Simulation summary

* amorphous InGaZnO_x (In/Ga/Zn molar ratio 2/2/1), O atom (bonded to 2 In and 1 Ga at 1.87 to 2.53 Å), melt-quench model no. 5, without defects: r²SCAN with semicore states (remark: such values missed their lab check; a learned potential made the glass) oxygen-17 quadrupolar coupling C_Q 3.42 MHz
* amorphous oxide of In and Zn in the atomic ratio 1:5, O atom (bonded to 1 In and 3 Zn; 3.49 Å from the defect) at an O vacancy holding one H (charge +1; as H on metal; the missing O was bonded to 1 In and 4 Zn; nearest metals Zn at 1.8 Å, Zn at 2.2 Å, In at 2.2 Å, Zn at 2.6 Å and Zn at 2.7 Å): DFT-r2SCAN (remark: not checked against measurements; a learned potential made the glass; without the cell's charged background, about 0.2 eV higher per unit of positive charge; with the core hole its sign may differ) initial-state O 1s core-level binding energy shift relative to the O average in the defect-free film 0.03 eV, defect-induced initial-state shift in the O 1s binding energy of the same atom 0.04 eV
* loss of one H atom from adsorbed CH<sub>3</sub>N(C)CHCH<sub>2</sub> to the Al/Co-terminated CoAl(110) surface, leaving CH<sub>3</sub>N(C)CHCH* and H*: harmonic transition-state theory on r²SCAN+rVV10//rev-vdW-DF2 (remark: the same calculation in rev-vdW-DF2 missed its lab check on barriers; the energy of spin polarization is rev-vdW-DF2's; the program warned about an electronic state; the slab's lower magnetic state isn't used) log10 of the forward rate constant in s⁻¹ at 200 °C 10.1, log10 of the forward rate constant in s⁻¹ at 300 °C 10.5, log10 of the forward rate constant in s⁻¹ at 400 °C 10.8, log10 of the site-normalized backward rate constant in s⁻¹ at unit coverages, 300 °C -0.1
* antipolar orthorhombic (Pbca) Hf0.5Zr0.5O2 with Al on 6.25% of the cation sites and compensating vacancies on 1.56% of the O sites, clamped to the polar phase's (111) plane at +1% biaxial strain, in its own lowest orientation, one quasi-random Hf15Zr15Al2O63 cell: DFT (LDA) (remark: not checked against measurements) relative energy (polar Pca2_1 film = 0) -1.5 meV per formula unit
* clean Pt(111) surface, reaction Hf(NMe2)4 → C8H23HfN4* + H* (by C-H scission; Hf(NMe2)4 = tetrakis(dimethylamido)hafnium) at a full inhibitor layer of (dimethylamino)trimethylsilane (bound by SiMe3(NMe2) → SiC5H14N* + ½ H2; 1.8 per nm²), less one molecule per cell,, 1.67 nm² surface unit cell: optB88-vdW//r²SCAN+rVV10 (remark: not checked against measurements) saddle-point energy relative to the isolated reactants -2.19 eV, transition-state energy relative to the adsorbed state 0.72 eV, E<sub>TS</sub>(inhibited) − E<sub>TS</sub>(uninhibited), each at its best site 0.73 eV, adsorbed-product state energy with respect to the isolated reactants -2.84 eV
* amorphous InGaZnO_x (In/Ga/Zn molar ratio 3/1/1), Ga atom (with a share of the trapped electrons; neighbours O at 1.91, 1.93, 2.06 and 2.23 Å; nearest metal In at 2.68 Å; 1.56 Å from the defect) at an O vacancy (charge 0; the missing O was bonded to 1 In and 2 Ga; nearest metals Ga at 1.6 Å, In at 1.7 Å, Ga at 2.4 Å, Zn at 2.6 Å and In at 3.4 Å): LAK ΔSCF on r²SCAN geometries (remark: not checked against measurements; a learned potential made the glass) Ga 2p XPS binding energy shift vs. the mean over Ga atoms in the defect-free film -0.01 eV
* the gas-phase dissociation ScOF → ScO + F: B2GP-PLYP-D3(BJ)//ωB97X-D3(BJ) (remark: not checked against measurements) bond dissociation energy at 0 K 5.96 eV
* Si–N bond-breaking reaction between OH⁻ and a cluster mimicking silicon nitride (Si(NHSiH<sub>3</sub>)(NH<sub>2</sub>)<sub>2</sub>-NHSiH<sub>3</sub>) under aqueous conditions, explicit solvation by 3 further H2O, 1 mol dm⁻³ etchant, by an associative mechanism: B3LYP-D4/C-PCM (remark: this method missed its lab check; ωB97M-V's Si-N barriers are far below those from measured etch rates) increase in Gibbs energy at 25 °C across the pair of points setting the barrier in ωB97M-V 76.3 kJ mol⁻¹
* reaction SiHBr<sub>2</sub>I(g) + e⁻ → SiHBr<sub>2</sub>⁻(g) + I(g): ωB97M-V//ωB97X-D3(BJ) (remark: not checked against measurements) 0 K thermochemical threshold energy 0.40 eV
* gas-phase reaction Zr(NHEt)(NMe2)3 → ZrH(NMe2)3 + HN=CHMe: r²SCAN-D4//PBE0-D3(BJ) (remark: not checked against measurements) heat of reaction at 298 K (ΔH, negative if exothermic) 181.6 kJ mol⁻¹
* layered hexagonal (held flat) ZnO with Ca on 33.3% of the cation sites, stress-free, one quasi-random Zn32Ca16O48 cell: r²SCAN+rVV10 mean Bader charge on Zn atoms 1.28 e, mean Bader charge on Ca atoms 1.52 e, mean Bader charge on O atoms -1.36 e
* overall reaction TiCl<sub>4</sub>(g) + 4 SiH<sub>4</sub>(g) = TiSi<sub>2</sub>(s) + 2 SiCl<sub>2</sub>(g) + 8 H<sub>2</sub>(g): ωB97M(2) with measured sublimation enthalpies and rev-vdW-DF2's formation energy of the solid (remark: the same calculation in ωB97M-V missed its lab check) 298 K reaction enthalpy 1.98 eV
* hydrogenated amorphous silicon carbonitride (SiCN:H) with 21% H (modelled as Si46N32C26H28), one N2 molecule, at one cell's bottleneck, in a ring of 8 Si, 4 C and 4 N atoms, centred 1.53 Å from the nearest atom of the undisturbed glass, closest contact N to H 1.92 Å: r²SCAN+rVV10 (remark: the glass is a bond-switching model; for the intact gas, which may also react with the glass) hop length 5.2 Å, largest net host-atom displacement for the hop across the barrier 0.7 Å, single-hop migration barrier from the shallower site (coarser settings) 0.14 eV, ΔE‡ for that one hop from the deeper to the shallower site (coarser settings) 1.92 eV
* WSi<sub>2</sub> (space group I4/mmm, No. 139), dissolved Ru, chemical potentials bounded by the elemental phases or spontaneous vacancy formation, competing compounds not considered: DFT-r2SCAN (remark: not checked against measurements; may not be converged with the cell's size; this route is in doubt) activation energy for interstitial diffusion at equilibrium under W-rich conditions, referenced to the most stable site 7.89 eV, activation energy for interstitial diffusion at equilibrium under Si-rich conditions, referenced to the most stable site 8.82 eV
* the 180° domain wall on (100) in polar orthorhombic (Pca21) HfO2, with the tetragonal pattern reversed and the polar layers in register, at -3% biaxial strain across the polar axis: r²SCAN+rVV10 average bond length of Hf in the domain interior 2.117 Å, mean bond distance around Hf atoms at the domain wall 2.126 Å, average Hf bond length in the activated state for wall propagation 2.118 Å
* S-segregated Cu(111)/Ru(0001) coincidence interface, substituting on the most open Cu site, one solute atom per 0.72 nm², matched at 13:12 surface cells, rotated by 16.1°, Ru strained by -2.7% and -2.7%: DFT-r2SCAN (remark: not checked against measurements; an idealized interface, with no sites tried inside the Ru) E<sub>seg</sub> relative to a substitutional site in bulk Cu (negative if bound) -0.54 eV